DFT results

compound	system	functional	remark	result
amorphous In-Zn oxide (In:Zn = 1:3)	In atom (bonded to 5 O; to 6 O without the defect; 3.35 Å from the defect) at an O vacancy holding two H (charge +2; as one H on metal and a hydroxyl; the missing O was bonded to 1 In and 3 Zn; nearest metals In at 1.9 Å, Zn at 2.2 Å, Zn at 2.2 Å, Zn at 2.3 Å and In at 3.3 Å)	DFT-r2SCAN	such values missed their lab check, which had only other elements; a learned potential made the glass	quadrupole coupling C_Q of ¹¹⁵In 117 MHz; field-gradient asymmetry η 0.68
amorphous In-Zn-O with In:Zn = 1:2	In atom (bonded to 6 O at 2.13 to 2.47 Å), no defects, quench #7	HSE06 on r2SCAN geometries	such values missed their lab check, which had only other elements; a learned potential made the glass	quadrupole coupling C_Q of ¹¹⁵In 246 MHz
amorphous mixed oxide of indium, gallium and zinc in the atomic proportions 4:1:1	In atom (bonded to 6 O; 3.92 Å from the defect) at an O vacancy holding one H (charge +1; as H on metal; the missing O was bonded to 2 In, 1 Ga and 1 Zn; nearest metals Ga at 1.9 Å, In at 2.3 Å, Zn at 2.5 Å, In at 2.7 Å and In at 3.9 Å)	DFT-r2SCAN	such values missed their lab check, which had only other elements; a learned potential made the glass	quadrupole coupling C_Q of ¹¹⁵In -84 MHz; field-gradient asymmetry η 0.83
amorphous In-Ga-Zn oxide (In:Ga:Zn = 2:1:2)	In atom (bonded to 5 O; 3.96 Å from the defect) at an O vacancy (charge 0; the missing O was bonded to 1 Ga and 3 Zn; nearest metals Zn at 1.2 Å, Ga at 1.9 Å, Zn at 2.3 Å, Zn at 2.6 Å and Zn at 3.6 Å)	LAK on r2SCAN geometries	such values missed their lab check, which had only other elements; a learned potential made the glass	quadrupole coupling C_Q of ¹¹⁵In -291 MHz
amorphous In-Ga-Zn oxide (In:Ga:Zn = 3:1:1)	In atom (bonded to 6 O; 3.57 Å from the defect) at interstitial H (charge -1; as H on metal; nearest metals Zn at 1.6 Å, Ga at 1.8 Å, In at 3.1 Å, In at 3.3 Å and In at 3.3 Å)	HSE06 on r2SCAN geometries	such values missed their lab check, which had only other elements; a learned potential made the glass; usually not the lowest form at this charge	quadrupole coupling C_Q of ¹¹⁵In -140 MHz
amorphous mixed oxide of indium, gallium and zinc in the atomic proportions 2:3:1	In atom (bonded to 6 O; 3.27 Å from the defect) at an O vacancy with one H 2.6 Å away (charge -1; as H on metal; the missing O was bonded to 3 In; the metals nearest to the vacant site are In at 1.5 Å, In at 2.0 Å, In at 2.3 Å, Ga at 3.1 Å and Zn at 3.2 Å)	HSE06 on r2SCAN geometries	such values missed their lab check, which had only other elements; a learned potential made the glass; metals trap two of the electrons, and in HSE06 such forms are almost never as stable as charge +1; the sign means little, as η is near 1	quadrupole coupling C_Q of ¹¹⁵In 157 MHz
amorphous In-Ga-O with In:Ga = 1:5	In atom (bonded to 6 O at 2.07 to 2.36 Å), no defects, quench #3	DFT-r2SCAN	such values missed their lab check, which had only other elements; a learned potential made the glass; the sign means little, as η is near 1	quadrupole coupling C_Q of ¹¹⁵In -176 MHz; field-gradient asymmetry η 0.93
amorphous In-Zn oxide (In:Zn = 2:1)	In atom (bonded to 5 O; 2.71 Å from the defect) at interstitial H (charge -1; as H on metal; nearest metals Zn at 1.6 Å, Zn at 2.4 Å, In at 2.7 Å, In at 3.3 Å and In at 3.4 Å)	DFT-r2SCAN	such values missed their lab check, which had only other elements; a learned potential made the glass; usually not the lowest form at this charge; the sign means little, as η is near 1	quadrupole coupling C_Q of ¹¹⁵In 223 MHz; field-gradient asymmetry η 0.92